1. tetragonal CrF4Sr (I4/mcm), (001) facet, terminated by a half-occupied layer of Cr, with 2 F beneath: r²SCAN+U surface energy σ 0.6 J/m^2
2. orthorhombic GaLaO3, point defect N_O, 8d site (0.23, 0.54, 0.73): r²SCAN with HSE06 band edges zero-phonon energy for electron capture at a centre of charge 0 3.35 eV, reorganisation energy λ for electron capture by a centre of charge 0 0.93 eV, avg. phonon energy (e⁻ capture at q = 0) 53 meV, lower limit on the Huang–Rhys factor for electron capture by a center of charge 0 17.4, classical barrier height E_b for radiationless electron capture at defect charge 0 1.58 eV, emission maximum assuming radiative electron capture by a center of charge 0 2.42 eV
3. monoclinic CuLi2O2 (C2/m), (001) facet, Li-terminated, with O beneath, from the bulk band edges: r2SCAN EA 1.7 eV
4. antifluorite Na2S (Fm-3m), P on S's site: r²SCAN with HSE06 band edges number of unpaired spins in charge state +2 1, number of unpaired spins in charge state +1 2, number of unpaired spins in charge state 0 1, number of unpaired spins in charge state -1 0.00
5. rhombohedral GaInO3 (R-3), point defect F_O, at the chemical potential limit most favorable to the defect: r²SCAN with HSE06 band edges defect formation energy with E_F halfway between the VBM and CBM -1.25 eV
6. monoclinic Ca2Nb2O7 (P2_1), (10-1) facet, O-terminated, with O and Ca beneath, from the bulk band edges: r2SCAN EA 3.4 eV
7. wurtzite ZnO (P63mc), Cl on O's site next to Si on Zn's site: PBE0 complex binding energy ((Cl_O-Si_Zn)••• formed from Cl_O• + Si_Zn••, positive if bound) -1.38 eV
8. triclinic CuO8W2Y (P-1), point defect Mg_Y, at the chemical potential limit most favorable to the defect: r²SCAN with HSE06 band edges (remark: further charges may be stable) formation energy in the 0 charge state with the Fermi level at the valence band maximum 0.77 eV, formation energy in the -1 charge state with the Fermi level at the valence band maximum 1.21 eV